Q: What does PBE+D3(BJ) give for the (010) surface of Na3Ag2Cl5 (space group Immm) (11.0 Å film)?
A: The electron affinity is 2.98 eV.

Task: estimate the GGA-PBEsol result for HfTiSi (space group Cmcm, No. 63).
Answer: a 3.851 angstrom, unit-cell parameter b 12.17 angstrom, length of lattice vector c 4.282 angstrom, theoretical density 8.424 g cm⁻³, average distance from each atom to its closest neighbor 2.646 angstrom and smallest interatomic separation 2.616 angstrom

Task: estimate the GGA-PBEsol result for the (11-20) surface of CdAs2O6 (space group P-31m) (7.3 Å film).
Answer: electron affinity 6.13 eV

Task: estimate the DFT-LDA result for rock salt YO(001) surface (14.5 Å thick).
Answer: average DOS within approximately ±0.2 eV of the Fermi level 0.379 states/eV per atom

Task: estimate the optB88-vdW result for a two-dimensional structure of WTiMoS$_{6}$ (space group Cm, No. 8) (1L nanosheet) (remark: doubtful: it includes the strain energy of another functional's geometry).
Answer: ΔH$_{f}$ -1.06 eV/atom

Task: estimate the r²SCAN result for a neutral Sc vacancy in rock-salt ScN (space group Fm-3m) (32-atom cell) (remark: doubtful: the moment doesn't fit the electron count, so bands are partly filled on this k-mesh).
Answer: net spin magnetization integrated over the cell 1.518 Bohr magnetons and maximum site-projected spin moment 0.196 Bohr magnetons

Task: estimate the rSCAN result for the (010) surface of SnGeSb2Se2Te3 (space group Cm) (5.9 Å film).
Answer: calculated E$_{g}$^dir 0.873 eV

Task: estimate the GGA-PBEsol result for WIrO$_{4}$(010) surface (space group Cmmm, No. 65) (10.0 Å thick).
Answer: average DOS within approximately ±0.2 eV of the Fermi level 0.421 states/eV per atom